## CdMo6Se8 (R-3), (10-11) surface, slab: large
RPBE results
adsorption energy of H by RPBE: 0.37 eV
adsorption energy of OH by RPBE: 0.262 eV
adsorption energy of H less that of OH by RPBE: 0.11 eV

## Sc5Se4(110) slab (No. 87)
RPBE results
adsorption energy of H by RPBE: -0.64 eV
adsorption energy of S by RPBE: -2.46 eV
adsorption energy of H less that of S by RPBE: 1.82 eV

## Ba3IrO5(001) slab (No. 123), slab: large
RPBE results
adsorption energy of H by RPBE: -0.63 eV
adsorption energy of S by RPBE: -0.54 eV
adsorption energy of H less that of S by RPBE: -0.08 eV

## Ru3Os2ZnSi4(001) slab (No. 123)
RPBE results
adsorption energy of H by RPBE: -0.66 eV
adsorption energy of NH2 by RPBE: -0.84 eV
adsorption energy of H less that of NH2 by RPBE: 0.18 eV

## Ir2In5(20-1) slab (No. 15)
RPBE results
adsorption energy of H by RPBE: -0.36 eV

## Hf2ZrP(110) slab (No. 86), slab: large
RPBE results
adsorption energy of H by RPBE: -0.907 eV

## Fe8Al (I4/mmm), (110) surface, slab: large
RPBE results
adsorption energy of H by RPBE: -0.60 eV
adsorption energy of N by RPBE: -0.95 eV
adsorption energy of H less that of N by RPBE: 0.347 eV

## Y5AsTe4(001) slab (No. 139)
RPBE results
adsorption energy of H by RPBE: 0.62 eV
adsorption energy of OH by RPBE: -0.90 eV
adsorption energy of H less that of OH by RPBE: 1.52 eV